First-principles data

With r²SCAN, we obtain for TaNb2C3 in P-3m1 a density of states N(E) averaged over approximately EF ± 0.4 eV of 0.329 states/eV per atom.